Computed values

PBEsol ΔSCF on r2SCAN+rVV10 geometries run on bare, unpassivated (-111) surface of the monoclinic polymorph of HfO2, surface O atom (bonded to 2 Hf, and to C of the adsorbate; level with the adsorbate-free surface's top heavy atom) beside intact adsorbed acetylacetone (enol), coverage 0.76 per nm² (remark: its lab check passed, but had no case like this; at best metastable, as a reacted form is lower) finished: E_B(O 1s) (adsorbate-free surface E_vac = 0, calibrated to one experimental line) = 536.66 eV, XPS chemical shift of O 1s from the substrate component = 1.01 eV